Compound	Space group	Theory	Field gradient Vzz (Nb) [×10²¹ V/m²]	Field gradient's asymmetry (Nb)	Quadrupole coupling size (Nb) [MHz]	Highest NQR line (Nb) [MHz]	Field gradient Vzz (Sn) [×10²¹ V/m²]	Field gradient's asymmetry (Sn)
tetragonal NbRh₆Sn	P4/mmm	DFT (r2SCAN)	-0.18	0.00	1.37	0.228	2.42	0.00